DFT results

Formula	System	Method	Remark	Result
reaction Ir(Me-amd)(CO)2* → Ir(CO)2* + Me-amd* on Ir(111) precovered with 5.6 NH per nm²	1.61 nm² cell, Me-amd: N,N'-dimethylacetamidinate	RPBE//rev-vdW-DF2	the layer has a lower arrangement that the search missed; the layer rearranges into a higher form than its reference, and a lower one may exist; the search may have missed a lower arrangement of the layer	energy of the transition state relative to the gas-phase reactant 0.78 eV; energy of the transition state less that on the clean surface, both relative to the gas 1.43 eV
(CH3)3CNH2* → (CH3)3CNH* + H* on Mo(110) precovered with 3.6 N(CH3)2/nm²	slab area 1.12 × 10⁻¹⁴ cm² per cell	RPBE//rev-vdW-DF2	the layer rearranges into a higher form than its reference, and a lower one may exist	energy of the transition state relative to the gas-phase reactant 2.62 eV; energy of the transition state less that on the clean surface, both relative to the gas 2.07 eV
(CH3)3CNH2* → CH3C(CH2)(CH3)NH2* + H* on Ru(0001) precovered with 2.9 PF3/nm²	slab area 1.02 × 10⁻¹⁴ cm² per cell	rev-vdW-DF2	this method missed its lab check on clean surfaces' barriers; any barrier to entering the layer is left out	energy of the transition state relative to the gas-phase reactant -0.96 eV
the reaction (CH3)2NNH2* → CH3N(CH2)NH2* + H* on Rh(111) precovered with 1.9 (Cp) per nm²	1.57 nm² cell	RPBE//rev-vdW-DF2	any barrier to entering the layer is left out	energy of the transition state relative to the gas-phase reactant 1.07 eV